First-principles data

When HfNbBN (R3m) (on the lattice of HfNbCN) is calculated with r²SCAN, the product of resistivity and electron mean free path in the ab plane is 9.886 10⁻¹⁶ Ω m² and the ρλ along the c-axis is 10.73 10⁻¹⁶ Ω m².

When TiMo2Ru (Immm, no. 71) is calculated with PBEsol, the V/N is 14.8 A^3/atom.